Calculated properties

According to HSE06, interstitial chlorine in amorphous InGaZnO4 (at a site where it rests at charge -1 as a chloride ion, with Cl bonded to In at 2.65 Å, Zn at 2.75 Å, Zn at 2.75 Å, In at 2.95 Å, Fermi level at the conduction band minimum, against ½Cl2) (remark: a learned potential made the glass; not checked against measurements; one site in one model) has a formation energy (charge -1) of -0.87 eV.

At the RPBE//rev-vdW-DF2 level, CHC adsorbed on Rh(111) precovered with 4.0 CH3C per nm² (1.01 nm² cell) (remark: the same calculation in rev-vdW-DF2 missed its lab check on clean surfaces) shows a formation energy (against CH4(g) and H2(g)) of 3.46 eV and a change in adsorption energy from the clean surface (positive if weaker) of 0.25 eV.

According to r²SCAN+rVV10//rev-vdW-DF2, CH2CHCH2 adsorbed on the Mo(321) surface (remark: the same calculation in rev-vdW-DF2 missed its lab check) has a formation energy (against CH4(g) and H2(g)) of 1.12 eV.

According to rev-vdW-DF2, CH3CNHCH3 adsorbed on the Ru(0001) surface (remark: this method missed its lab check) has a formation energy (against CH4(g), NH3(g) and H2(g)) of 1.61 eV.

According to optB88-vdW//rev-vdW-DF2, Ir(C2H4)2 adsorbed on Ir(111) (remark: the same calculation in rev-vdW-DF2 missed its lab check) has a formation energy (against Ir(s), CH4(g) and H2(g)) of 3.25 eV.